Calculated properties

1. VFe4AlSi2 [R3m], R3m configuration, 50% heteroatomic pairs: DFT (PBEsol) E_rel (reference: R-3m ordering, 100% unlike pairs) 28.52 meV per atom